Computed values

Calculations on H_i defect in amorphous In-Mg oxide, cation ratio In:Mg = 5:1 with DD-PBE0 (remark: a learned potential made the glass; not checked against measurements) yield a sample-to-sample standard deviation of the transition level ε(+1/-1) between the lowest-energy sites of the respective charge states, with only the hydride counted at q = -1 of 0.10 eV.